First-principles data

Formula	Space group	Theory	Result
Pb3S2Se	Immm	HSEsol+SOC	calculated Eg 0.23 eV
LaRhSi2	P21/m	PBEsol	formation energy per atom -0.98 eV per atom